First-principles data

LDA predicts that the trigonal Mg3SSeTe(11-20) surface (space group P3m1, trigonal) (film thickness 8.6 Å) has an IP of 5.92 eV.